formula; space group; functional; result
Hg5Re2O10; P21/c; DFT-HSE06; theoretical band gap 2.52 eV
AuBaGa3; No. 107; DFT-r2SCAN; "elastic constant (C11) 100 GPa; elastic constant (C12) 33.3 GPa; elastic constant (C13) 49.9 GPa; elastic constant (C33) 95.4 GPa; elastic constant (C44) 39.8 GPa; elastic constant (C66) 29.3 GPa"
KMg2P2Rb; No. 99; r2SCAN+rVV10; formation energy -0.80 eV/atom
BNbNi; No. 63; DFT-r2SCAN; "quadrupole coupling size (Ni) 9.31 MHz; highest NQR line (Ni) 4.66 MHz; field gradient Vzz (B) 0.09 ×10²¹ V/m²; field gradient's asymmetry (B) 0.14; quadrupole coupling size (B) 0.085 MHz; highest NQR line (B) 0.043 MHz"